When orthorhombic chromium antimony triselenide (Pnma) is calculated with PBE, the mass density is 5.61 g/cm³, the E_compound − E_competing phases is -10 meV/atom and the atomization energy per atom is 3.34 eV atom⁻¹.
When triclinic Na2Mg(SO3)2·2H2O (P-1) is calculated with r2SCAN+rVV10, the mass density is 2.35 g/cm³, the E_compound − E_competing phases is 55 meV/atom and the atomization energy per atom is 4.15 eV atom⁻¹.
When hexagonal Cl6InNa3 (P63/mcm) is calculated with r2SCAN+rVV10, the mass density is 2.43 g/cm³ and the atomization energy per atom is 3.25 eV atom⁻¹.
We ran r2SCAN+rVV10 on orthorhombic F6NO2V (Cmmm) and found that its mass density is 2.93 g/cm³, its E_compound − E_competing phases is -64 meV/atom and its atomization energy per atom is 4.12 eV atom⁻¹.
When RbLiMnO2 (Amm2) is calculated with r2SCAN, the mass density is 3.95 g/cm³, the E_compound − E_competing phases is 14 meV/atom and the atomization energy per atom is 4.03 eV atom⁻¹.
When RaSrSnO4 (Aem2) is calculated with r2SCAN, the mass density is 7.25 g/cm³, the E_compound − E_competing phases is 32 meV/atom and the atomization energy per atom is 5.09 eV atom⁻¹.
When cubic ordered Mg0.25Hg0.75Se (P-43m) is calculated with r2SCAN+rVV10, the mass density is 6.93 g/cm³, the E_compound − E_competing phases is 37 meV/atom and the atomization energy per atom is 2.38 eV atom⁻¹.
When Sm3CBi (Cmcm) is calculated with r2SCAN, the mass density is 8.59 g/cm³, the E_compound − E_competing phases is 26 meV/atom and the density of states at the Fermi energy is 0.69 per eV per atom.
When LaZnAs (P63/mmc) is calculated with PBE, the mass density is 6.77 g/cm³, the E_compound − E_competing phases is 215 meV/atom, the atomization energy per atom is 3.60 eV atom⁻¹ and the density of states at the Fermi energy is 0.28 per eV per atom.
When monoclinic Ba3Fe2O7 (P21/m) is calculated with r2SCAN+U, the mass density is 6.02 g/cm³ and the E_compound − E_competing phases is 23 meV/atom.
When monoclinic H3O5V2 (C2/m) is calculated with r2SCAN, the mass density is 3.64 g/cm³, the E_compound − E_competing phases is 30 meV/atom, the atomization energy per atom is 4.97 eV atom⁻¹ and the density of states at the Fermi energy is 0.28 per eV per atom. Experimentally, it has a density of 3.53 g/cm³ (haggite).
When monoclinic FeLiNi2O4 (P2/m) is calculated with r2SCAN+U, the mass density is 5.65 g/cm³ and the E_compound − E_competing phases is 30 meV/atom.
We ran r2SCAN+rVV10 on trigonal BaCl3O3Re (P31c) and found that its mass density is 4.23 g/cm³ and its atomization energy per atom is 4.86 eV atom⁻¹.
We ran PBE on spinel In2MnO4 and found that its mass density is 6.10 g/cm³, its E_compound − E_competing phases is 47 meV/atom and its atomization energy per atom is 4.48 eV atom⁻¹.
We ran r2SCAN on monoclinic AsNpS (P21/m) and found that its mass density is 8.69 g/cm³, its E_compound − E_competing phases is -118 meV/atom, its atomization energy per atom is 5.04 eV atom⁻¹ and its density of states at the Fermi energy is 0.10 per eV per atom.
We ran r2SCAN+rVV10 on tetragonal bismuth oxyselenide (I4/mmm) and found that its mass density is 9.58 g/cm³, its E_compound − E_competing phases is -70 meV/atom and its atomization energy per atom is 3.81 eV atom⁻¹.